First-principles data

Crystal & Space group & System & Functional & Remark & Result \\
\hline
Hg$_3$BeS$_4$ & P$\bar{4}$3m, #215 & at a pressure of 1 GPa & HSE06 hybrid DFT & - & theoretical lowest direct band-gap energy E$_{dir}$ 1.573 eV; harmonic mean of the directional hole effective masses 0.846 m0; median ħω of optical transitions 6.133 eV \\
Co$_4$Fe$_3$Ge$_2$ & P$\bar{3}$m1, #164 & - & r2SCAN meta-GGA & - & density of states within about 0.2 eV of the Fermi energy 0.429 states/eV per atom; spin polarization near the Fermi level -21.92 %; maximum site-projected spin moment 2.984 Bohr magnetons \\
MgLi4P2 & P42/mnm & - & MACE-MPA-0 (machine-learned potential) & - & atomic volume 15.6 Å^3/atom \\
Y$_2$SeO$_6$ & I$\bar{4}$2m, #121 & -3% (110) biaxial strain, out-of-plane dimension fixed & TPSSh & - & theoretical lowest direct band-gap energy E$_{dir}$ 5.137 eV \\
CdMg$_2$CaTe$_3$Se & Cmcm, #63 & - & TASK & - & theoretical band gap 1.39 eV \\
AlNiTa$_6$ & Pm$\bar{3}$, #200 & - & HSEsol & - & density of states within about 0.2 eV of the Fermi energy 1.040 states/eV per atom; polycrystalline shear modulus in the Voigt-Reuss-Hill approximation 84.45 GPa; E$_{Hill}$ 223.3 GPa; second-order elastic constant C$_{11}$ 390.1 GPa; second-order elastic constant C$_{12}$ 119.0 GPa; second-order elastic constant C$_{44}$ 60.92 GPa \\
IrKS$_2$ & P$\bar{3}$m1, #164 & - & TM & - & atomic volume 20.1 Å^3/atom \\
Cr3FeCo4 & I4/mmm & - & PBEsol+SOC & doubtful & theoretical band gap 0.00 eV \\